Computed values

AuCu3-type ScIn3 (space group Pm-3m) (r2SCAN structure) was studied in HSE06 + Boltzmann transport with a constant mean free path (remark: the same calculation in r2SCAN missed its lab check), where its ordinary R_H (295 K, B → 0) equals -1.77 ×10⁻¹⁰ m³/C.
*Mo(NH)(OH) → *Mo(H₂O)N on β-Mo₂N(001) (Mo/N termination) was studied in r²SCAN+rVV10//rev-vdW-DF2 (remark: this method puts whole depositions too far uphill), where its ΔE_r (each adsorbed species calculated separately) equals 1.53 eV.
Within r²SCAN+rVV10, H₂O₂ on β-Si₃N₄(0001) (6.0 F/nm², 6.0 NH/nm²) (coverage 0.67 per nm², intact) is found to have a sum of the net atomic Bader charges over the adsorbate of 0.02 e and an adsorbate-induced shift of the vacuum level of -0.21 eV.
the gas-phase DEA reaction ScFCl₂ + e⁻ → ScCl₂ + F⁻ was studied in CCSD(T)//ωB97X-D3(BJ) (remark: not checked against measurements), where its thermodynamic threshold energy at 0 K equals 3.73 eV.
an isolated neutral Zr–Sb atom pair (lowest electronic state found, head-on collision, by centre-of-mass energy) was studied in scalar-relativistic ωB97M-V (remark: not checked against measurements), where its classical turning point at 1000 eV equals 0.702 Å and its classical turning point at 3000 eV equals 0.4967 Å.
a 4-layer MoSe₂ slab with the stacking sequence AbA BcB CbC AcA (sites lettered from the bottom, anions in capitals) was studied in DFT (LDA) (remark: not checked against measurements), where its change in average atomic-site electrostatic potential from layer 1 to layer 2 (numbered from the bottom up) equals -52.1 mV, its change in average atomic-site electrostatic potential from layer 2 to layer 3 (numbered from the bottom up) equals 0.0 mV and its change in average atomic-site electrostatic potential from layer 3 to layer 4 (numbered from the bottom up) equals 52.1 mV.
Within RPBE//r²SCAN+rVV10, the reaction Zr(OiPr)3* + F* → Zr vacancy + ZrF(OiPr)3(g) at a top Zr atom (originally bonded to 6 F) on (100) crystal plane of beta-phase ZrF₄, as a surface (1.54 nm² cell) (remark: not checked against measurements; a state may be metastable) is found to have an energy change on desorption of the etch product of -0.48 eV.
Within RPBE on rescaled rev-vdW-DF2 geometries, one Pt atom replacing one Si atom 1.9 Å under the Si-terminated (101̄2) face of TaSi₂ (remark: the same calculation in rev-vdW-DF2 missed its lab check on pure metals) is found to have a ΔE_sub (Pt from Pt(s), Si to Si(s)) of 0.55 eV and a segregation energy relative to the equivalent site 4.2 Å below the surface (negative if this site is favored) of -0.32 eV.
Within HSE06 (partly with r²SCAN force constants) + T-matrix and Boltzmann transport, bismuth at a substitutional site (Bi_{Ge}) in diamond-cubic germanium (space group Fd3̄m) (charge +1, no free-carrier scattering, 1e20 defects/cm³) (remark: the same calculation in r2SCAN missed its lab check on dopants that give free carriers) is found to have an average rate of phonon scattering by defects at 0.5 THz from bond-stiffness changes alone of 0.0036 ns⁻¹, an average rate of phonon scattering by defects at 1 THz from bond-stiffness changes alone of 0.070 ns⁻¹, an average rate of phonon scattering by defects at 1.5 THz from bond-stiffness changes alone of 0.69 ns⁻¹, an average rate of phonon scattering by defects at 2 THz from bond-stiffness changes alone of 16 ns⁻¹, an average rate of phonon scattering by defects at 3 THz from bond-stiffness changes alone of 17 ns⁻¹ and an average rate of phonon scattering by defects at 4 THz from bond-stiffness changes alone of 4.8 ns⁻¹.
Within DFT-r2SCAN, 3C-SiC (F-43m) containing 3.0×10²¹ cm⁻³ of substitutional Ga_C (6.25% of the C sublattice) (periodic array of neutral dopants, at the undoped r2SCAN lattice, no spin-orbit coupling) (remark: not checked against measurements; its carriers are neither clearly free nor bound) is found to have a doping-induced shift of the lowest level of the split conduction band edge of -0.297 eV, a fraction of conduction-band-edge spectral weight in the lowest of the split levels of 30 %, a shift with doping of the next-to-lowest level of the split conduction band minimum (CBM) of 0.238 eV and a spectral weight (split conduction band edge, 2nd-lowest level) of 65 %.
Within CCSD(T)//ωB97X-D3(BJ), gaseous TeCl (name: tellurium monochloride) is found to have an adiabatic electron affinity E_ea of 2.33 eV.
Within DFT-r2SCAN, a mercury atom occupying a hafnium lattice site (Hg_{Hf}) in monoclinic hafnium(IV) oxide (space group P2₁/c) (net spin 1 μB at charge -1 and 0 μB at charge -2) is found to have a mass-weighted atomic displacement between the relaxed -1 and -2 charge states of 2.51 amu^½ Å and a largest atomic displacement between the -1 and -2 charge states of 0.12 Å.